Computed values

At the PBEsol level, cobalt cluster containing 5 atoms on alpha-cristobalite SiO₂(101), single silanol density 4.9 per nm² (lowest form found, unreacted with the surface) (remark: the same calculation in r2SCAN+rVV10 missed its lab check; may include a change of the surface itself; rests on an intact structure that is metastable against reacting with the surface; a cluster changed between flat and heaped in this method; the flat form isn't level) shows a per-atom dissociation energy of the supported cluster into isolated adatoms of 2.34 eV, an energy required to detach a single atom from the cluster onto the bare surface as an isolated adatom of 3.04 eV, an excess energy per atom relative to the bulk metal of 2.68 eV, a binding energy per atom relative to free atoms (positive = bound) of 3.14 eV and a splitting energy into 3-atom + 2-atom adsorbed clusters of 3.32 eV. At the HSE06+D3(BJ)//r2SCAN+rVV10 level, a cluster of 4 Mg atoms on the clean rutile TiO₂(110) surface (lowest form found, unreacted with the surface) (remark: the same calculation in r2SCAN+rVV10 missed its lab check; the program warned about an electronic state; depends on the slab's thickness) shows a per-atom dissociation energy of the supported cluster into isolated adatoms of 0.30 eV. According to PBEsol, niobium cluster containing 6 atoms, supported on iridium(111) (lowest form found, unreacted with the surface) (remark: the same calculation in r2SCAN+rVV10 missed its lab check) has a per-atom dissociation energy of the supported cluster into isolated adatoms of -0.26 eV, an energy required to detach a single atom from the cluster onto the bare surface as an isolated adatom of -0.22 eV, an excess energy per atom relative to the bulk metal of 0.18 eV, a splitting energy into 4-atom + 2-atom adsorbed clusters of 0.12 eV and a splitting energy into 3-atom + 3-atom adsorbed clusters of 0.22 eV. According to PBEsol, an adsorbed 4-atom Ni cluster on hydroxylated monoclinic-phase HfO₂(1̄11) carrying 2.3 terminal and 2.3 bridging OH per nm² (lowest form found, unreacted with the surface) (remark: the same calculation in r2SCAN+rVV10 missed its lab check) has a per-atom dissociation energy of the supported cluster into isolated adatoms of 0.21 eV, an excess energy per atom relative to the bulk metal of 1.82 eV, a binding energy per atom relative to free atoms (positive = bound) of 3.63 eV and a splitting energy into 2-atom + 2-atom adsorbed clusters of 2.02 eV. According to rev-vdW-DF2, the Ta cluster of 4 atoms on β-Si₃N₄(101̄0) carrying 4.5 NH₂/nm² and 4.5 NH/nm² (lowest form found, unreacted with the surface) (remark: the same calculation in r2SCAN+rVV10 missed its lab check; may include a change of the surface itself; rests on an intact structure that is metastable against reacting with the surface) has a per-atom dissociation energy of the supported cluster into isolated adatoms of 3.26 eV, an energy required to detach a single atom from the cluster onto the bare surface as an isolated adatom of 4.52 eV, an excess energy per atom relative to the bulk metal of 3.17 eV, a binding energy per atom relative to free atoms (positive = bound) of 5.08 eV and a splitting energy into 2-atom + 2-atom adsorbed clusters of 5.73 eV. At the PBEsol level, a 3-atom Ta cluster on Si(111), with one H on each top Si atom (lowest form found, including any reaction with the surface) (remark: the same calculation in r2SCAN+rVV10 missed its lab check; it reacts with the surface, and a lower structure may well be missing) shows a per-atom dissociation energy of the supported cluster into isolated adatoms of 1.12 eV. According to r2SCAN+rVV10, a 6-atom In cluster on bare CoSi2(111), ending in a Si-Co-Si trilayer (lowest form found, unreacted with the surface) (remark: this method missed its lab check; a larger cell may hold a lower, longer shape) has a per-atom dissociation energy of the supported cluster into isolated adatoms of -0.38 eV, an energy required to detach a single atom from the cluster onto the bare surface as an isolated adatom of -0.96 eV, a binding energy per atom relative to free atoms (positive = bound) of 3.08 eV, a splitting energy into 4-atom + 2-atom adsorbed clusters of -1.55 eV and a splitting energy into 3-atom + 3-atom adsorbed clusters of -1.55 eV. According to r2SCAN+rVV10, magnesium cluster containing 3 atoms, supported on silver(111) (lowest form found, unreacted with the surface) (remark: this method missed its lab check) has a per-atom dissociation energy of the supported cluster into isolated adatoms of 0.14 eV, an energy required to detach a single atom from the cluster onto the bare surface as an isolated adatom of 0.34 eV, an excess energy per atom relative to the bulk metal of 0.14 eV and a binding energy per atom relative to free atoms (positive = bound) of 1.67 eV. According to RPBE, a cluster of 3 Mg atoms on W(110) precovered with 0.5 ML of O at threefold sites in a (2×1) pattern (lowest form found, including any reaction with the surface) (remark: the same calculation in r2SCAN+rVV10 missed its lab check; it reacts with the surface, and a lower structure may well be missing) has a per-atom dissociation energy of the supported cluster into isolated adatoms of 0.44 eV, an excess energy per atom relative to the bulk metal of -0.40 eV and a binding energy per atom relative to free atoms (positive = bound) of 1.73 eV. At the PBEsol level, a cluster of 2 Pd atoms on the bare GaAs(110) surface (lowest form found, unreacted with the surface) (remark: the same calculation in r2SCAN+rVV10 missed its lab check; an atom lies within the surface) shows a per-atom dissociation energy of the supported cluster into isolated adatoms of -0.08 eV, an energy required to detach a single atom from the cluster onto the bare surface as an isolated adatom of -0.16 eV, an excess energy per atom relative to the bulk metal of 0.36 eV and a binding energy per atom relative to free atoms (positive = bound) of 4.08 eV. According to r2SCAN+rVV10, Zn3 on S-deficient monolayer MoS₂ (freestanding, one S vacancy per 16 top S sites) (lowest form found, unreacted with the surface) (remark: this method missed its lab check; each separated part has a vacancy of its own) has a per-atom dissociation energy of the supported cluster into isolated adatoms of -0.08 eV and an energy required to detach a single atom from the cluster onto the bare surface as an isolated adatom of -0.21 eV. According to r2SCAN+rVV10, a cluster of 4 Ta atoms on the bare RuAl(110) surface (lowest form found, unreacted with the surface) (remark: this method missed its lab check; the program warned about an electronic state; the slab's magnetism may be an artefact) has a per-atom dissociation energy of the supported cluster into isolated adatoms of -0.04 eV, an energy required to detach a single atom from the cluster onto the bare surface as an isolated adatom of 0.07 eV, an excess energy per atom relative to the bulk metal of 0.80 eV, a binding energy per atom relative to free atoms (positive = bound) of 7.50 eV and a splitting energy into 2-atom + 2-atom adsorbed clusters of 0.90 eV.